{"formula": "orthorhombic KLaSrSSe₂", "sg": "Cmcm", "xc": "r2SCAN+D3(BJ)-ATM", "calculated band gap [eV]": 2.52}
{"formula": "Ti4Ga3Si5", "sg": "Cm", "xc": "WC", "calculated band gap [eV]": 0.00}
{"formula": "cubic TiS₂", "sg": "Pa3̄", "xc": "DFT-HSE06", "calculated band gap [eV]": 0.00, "experimental value": "TiS2 (CdI2 type, P-3m1): band gap 0.3 eV (single crystal)"}
{"formula": "trigonal Ta₃TiC₂P₂", "sg": "P3m1", "case": "at the lattice parameters of TiV₃C₂P₂", "xc": "optPBE-vdW", "calculated band gap [eV]": 0.00}
{"formula": "hcp Fe", "sg": "P63/mmc", "xc": "DFT (LDA)", "calculated band gap [eV]": 0.00, "experimental value": "Fe (phase not stated): band gap 0 eV (a metal, no gap)"}
{"formula": "MgLaAg2Al", "sg": "I-4m2", "xc": "HSEsol", "calculated band gap [eV]": 0.00}
{"formula": "SnSi5C6", "sg": "P31m", "xc": "GW (G0W0 from r2SCAN)", "calculated band gap [eV]": 3.26}
{"formula": "rhombohedral Ga₃In₂AsSb₄", "sg": "R3m", "xc": "DFT-HSE06", "calculated band gap [eV]": 0.21}